WMo2ReS8, sheet, +2.4% biaxial strain in its plane
functional: RPBE
work function: 4.4 eV